Simulation summary

CdMg$_2$BeTe$_4$ in P$\bar{4}$2m | SCAN (remark: doubtful: it includes the strain energy of another functional's geometry) | mixing energy relative to BeCd$_3$Te$_4$ and BeMg$_3$Te$_4$ in the P$\bar{4}$3m structure -0.593 meV atom⁻¹